Simulation summary

Task: estimate the r2SCAN+D3(BJ) result for SeS in P1 (at 6 GPa).
Answer: calculated direct band gap 1.044 eV

Task: estimate the DFT-LDA result for Be2SeS in P-4m2.
Answer: formation energy per atom -1.00 eV/atom

Task: estimate the WC result for cubic BiAgSr2 in #221 (remark: doubtful: it includes the strain energy of another functional's geometry).
Answer: formation energy per atom -0.63 eV/atom

Q: What does BLYP give for triclinic ordered LiAlSe0.5S1.5 in #1 (P1-type order, 58% pairs of dissimilar atoms)?
A: The harmonic average of the effective mass of holes over crystal directions is 0.982 m₀.

Task: estimate the ωB97X result for trigonal CrLiCs2H6 in #164 (collinear AFM, moments changing sign from one (0001) plane to the next) (remark: doubtful: the k-mesh, or the interpolation on it, may be too coarse).
Answer: calculated E_g 10.16 eV

Task: estimate the HSE06 hybrid DFT result for orthorhombic Al3Ga4Sb4As3 in #44.
Answer: formation energy per atom -0.33 eV/atom

Task: estimate the r2SCAN meta-GGA result for rhombohedral ordered In0.5Ga0.5As0.25Sb0.75 in #166.
Answer: formation energy per atom -0.02 eV/atom

Task: estimate the HSE06 hybrid DFT result for orthorhombic Mo5Ta3 in #44.
Answer: formation energy per atom -0.17 eV/atom

Task: estimate the PBEsol+DMFT result for MoGe in Pnma.
Answer: max. long-lived d moment (PM state) 0.090 μB, maximum instantaneous local moment of a d shell 1.779 μB and m*/m_band 1.135

Task: estimate the MACE-MPA-0 (machine-learned potential) result for TiNbRh2Cu in Ama2.
Answer: wavenumber of the lowest-lying optical phonon at the Brillouin zone centre (negative if imaginary) -40.20 cm^-1

Q: What does r2SCAN meta-GGA give for Cs2CrBr6 in Fm-3m (+3% uniaxial strain along [110])?
A: The crystallographic density D_x is 4.255 g/cc, the average nearest-neighbour interatomic distance is 2.785 angstrom, the smallest first-neighbour distance of chromium is 2.493 angstrom, the longest Cr bond length in the first coordination shell is 2.506 angstrom and the average Poisson strain is -1.005 %.

Task: estimate the DFT (PBEsol) result for monoclinic AlGa4BAs4Sb2 in #8.
Answer: harmonic average of the effective mass of holes over crystal directions 0.089 m₀